Calculations on TiSiC2 (P63mc) with SevenNet-l3i5+D3(BJ) (machine-learned potential) (remark: without LO-TO splitting) yield a highest optical phonon frequency at Γ of 772 cm⁻¹.
Calculations on a sheet of GaSb3Se2Te4 with PBE yield a directionally averaged hole effective mass (harmonic mean) of 0.528 m_e.
With GFN1-xTB (tight binding), we obtain for 4H-silicon carbide a computed Eg (direct) of 3.118 eV. As measured, SiC (cubic, F-43m) has a smallest direct gap of 6.0 eV (300 K).
With PBEsol, we obtain for BeZn2SSe2 (P3m1) an incompressibility of 72 GPa.
Calculations on RhBi (P63/mmc) (on the lattice of PtBi) with PBEsol yield a density of electronic states g(E) within roughly 0.2 eV on either side of the Fermi level of 1.021 states/eV per atom and a mean magnitude of the group velocity on the Fermi surface of 4.598 10⁵ m/s.
With PBEsol, we obtain for monoclinic ordered In0.25Al0.75As (Cm, monoclinic) (+2% uniaxial strain parallel to [001]) a computed VBM–CBM gap of 1.04 eV.
Calculations on monoclinic N2P2Ti3 (P21/m, monoclinic) with PBEsol yield a formation energy from the elements of -1.02 eV atom⁻¹.
With PBE, we obtain for trigonal Ge2PbSi (P3m1, trigonal) (biaxial ε∥ = +0.75%, (0001) plane) a lattice constant a of 4.230 Å, a lattice constant c of 7.063 Å, a D_calc of 5.773 g/cm3, an average nearest-neighbor distance of 2.524 Å, a shortest center-to-vertex distance in the Pb coordination polyhedron of 2.693 Å and a maximum distance from Pb to its first-shell neighbors of 2.785 Å.
With MEAM (force field), we obtain for PdNi (P-6m2) a V/N of 13.2 Å^3/atom.
With PBE, we obtain for monoclinic ordered Ta0.25Nb0.75N (Pm, monoclinic) (-1% uniaxial strain parallel to [010]) a density of electronic states g(E) within roughly 0.2 eV on either side of the Fermi level of 0.296 states/eV per atom.
Calculations on tetragonal As2MgO6 (P-421m, tetragonal) with PBEsol yield a D_calc of 5.031 g/cm3, an average nearest-neighbor distance of 1.799 Å, a lattice constant a of 4.487 Å and a lattice constant c of 8.858 Å.
With PBEsol, we obtain for trigonal C3Si2Ta (P3m1, trigonal) (-1.5% uniaxial strain parallel to [0001]) a ⟨ε⊥⟩ of 0.299 %.
Calculations on orthorhombic hafnium monosilicide (Cmmm, orthorhombic) with MACE-MPA-0 (machine-learned potential) yield a lowest zone-centre optic mode frequency (negative when imaginary) of 29.89 cm⁻¹.
Calculations on trigonal lithium thioindate (P3m1, trigonal) with PBEsol yield a formation energy from the elements of -0.86 eV atom⁻¹.
With r2SCAN, we obtain for tetragonal Cd2LaN4Ta (I-4m2, tetragonal) a computed VBM–CBM gap of 0.00 eV.
With PBEsol, we obtain for Ta3W5 (Pmmm) a density of electronic states g(E) within roughly 0.2 eV on either side of the Fermi level of 0.498 states/eV per atom.